Computed values

Calculations on ZnMg₃Cd₂Se₆ (P1) with PBEsol yield a hole mass (harmonic mean over directions) of 0.379 m_e, a shear modulus (Hill average) of 16.60 GPa, a Young's modulus (Hill average) of 44.94 GPa, a Poisson's ratio (Hill average) of 0.354 and a longitudinal speed of sound in a polycrystal of 4.066 km/s.